HSE06 ΔSCF on r²SCAN+rVV10 geometries gives a Si atom (in C2H9N2Si; bonded to H and 2 N, and to N of the surface) of the adsorbed product of the step N-SiH(NMe2)2* + NH3 → N-SiH(NH2)(NMe2)* + HNMe2 (earlier: SiH(NMe2)3 binds at N-H and loses NMe2 as HNMe2) on β-Si₃N₄ (0001) with surface densities of 6.0 nm⁻² for NH₂ and 6.0 nm⁻² for NH (coverage 0.67 per nm²) (remark: not checked against measurements; the product may have lower forms) a core-level Si 2p3/2 binding-energy shift (relative to Si bonded to H and 3 N in gaseous SiH(NMe2)3) of -1.09 eV. PBEsol ΔSCF on r²SCAN+rVV10 geometries predicts that a Si atom (in F3Si; bonded to 3 F, and to O of the surface) of reacted SiF4 (split into F3Si (on O) and F (on Si)) on dried amorphous SiO2, with strained, exposed Si and 1.4 free OH per nm² (coverage 0.69 per nm²) (remark: not checked against measurements; one small patch, and a learned potential made the glass; the surface is metastable, as it has a lower form; other products may be lower) has a core-level Si 2p3/2 binding-energy shift (relative to Si bonded to 4 F in gaseous SiF4) of -1.37 eV. r²SCAN ΔSCF on r²SCAN+rVV10 geometries predicts that a Si atom (in F3Si; bonded to 3 F, and to Si of the surface) of reacted SiF4 (split into F3Si (on Si) and F (on Si)) on bare Si(100) slab with p(2×2) dimer buckling (coverage 0.85 per nm²) (remark: not checked against measurements; other products may be lower) has a core-level Si 2p3/2 binding-energy shift (relative to Si bonded to 4 F in gaseous SiF4) of -3.94 eV, an initial-state part of the Si 2p3/2 shift (relative to Si bonded to 4 F in gaseous SiF4) of -0.93 eV and a final-state (screening) part of the Si 2p3/2 shift (relative to Si bonded to 4 F in gaseous SiF4) of -3.01 eV. r²SCAN ΔSCF on r²SCAN+rVV10 geometries predicts that a Si atom (in C8H11O2Si; bonded to 2 O and C, and to 2 O of the surface) of the adsorbed product of the step O-H* + SiPh(OMe)3 → O-SiPh(OMe)2* + MeOH on hydroxylated monoclinic HfO2(-111), with 2.3 terminal OH and 2.3 bridging OH per nm² (coverage 0.76 per nm²) (remark: not checked against measurements; the product may have lower forms) has a core-level Si 2p3/2 binding-energy shift (relative to Si bonded to 3 O and C in gaseous SiPh(OMe)3) of -0.38 eV, an initial-state part of the Si 2p3/2 shift (relative to Si bonded to 3 O and C in gaseous SiPh(OMe)3) of 1.00 eV and a final-state (screening) part of the Si 2p3/2 shift (relative to Si bonded to 3 O and C in gaseous SiPh(OMe)3) of -1.38 eV. PBEsol ΔSCF on r²SCAN+rVV10 geometries predicts that a Si atom (bonded to C and 3 Cl, and to O of the surface) of intact adsorbed Si(nPr)Cl3 on amorphous Al₂O₃ surface at a coverage of 7.2 OH per nm² (coverage 0.90 per nm²) (remark: not checked against measurements; one small patch, and a learned potential made the glass; the surface is metastable, as it has a lower form; at best metastable, as a reacted form is lower; a bond of the surface opens) has a core-level Si 2p3/2 binding-energy shift (relative to Si bonded to C and 3 Cl in gaseous Si(nPr)Cl3) of -0.99 eV. r²SCAN ΔSCF on r²SCAN+rVV10 geometries predicts that a Si atom (in C2H6Si; bonded to 2 C, and to 3 Mo of the surface) of the adsorbed product of the step SiMe3* → SiMe2* + Me* (earlier: SiMe3(NMe2) dissociates at its bond to NMe2) on bare (110)-oriented molybdenum surface (coverage 0.89 per nm²) (remark: not checked against measurements; the product may have lower forms) has a core-level Si 2p3/2 binding-energy shift (relative to Si bonded to N and 3 C in gaseous SiMe3(NMe2), after adding the adsorbate-free surface's work function) of -2.00 eV, an initial-state part of the Si 2p3/2 shift (relative to Si bonded to N and 3 C in gaseous SiMe3(NMe2), after adding the adsorbate-free surface's work function) of 1.31 eV and a final-state (screening) part of the Si 2p3/2 shift (relative to Si bonded to N and 3 C in gaseous SiMe3(NMe2), after adding the adsorbate-free surface's work function) of -3.31 eV.